First-principles data

Crystal  Symmetry  Method  Formation energy [eV/atom]
Sn3S5  Pnma  r²SCAN+rVV10  -0.49
Cu5MnO4  C2/m  r²SCAN+U  -0.89
CrCo7Ga16  P4/mmm  r2SCAN meta-GGA  -0.14
MnFe4  Fmmm  r2SCAN meta-GGA  0.09